DFT results

## Sc4NiIr2 (R-3m)
r2SCAN, from the optical spectrum results
plasma energy of the free electrons: 4.11 eV

## tantalum indium antimonide (Ta6InSb) (Pm-3), (221) surface plane
PBEsol results
surface energy: 2.21 J/m²

## SrWO4 (P21/c)
r2SCAN results
volume: 15.7 Å³ per atom

## lutetium ruthenium silicide (LuRuSi3) (Cmmm)
r2SCAN results
density: 7.19 g/cm³
energy above competing phases: 203 meV/atom
cohesive energy: 5.41 eV/atom
states at Fermi level: 0.38 per eV per atom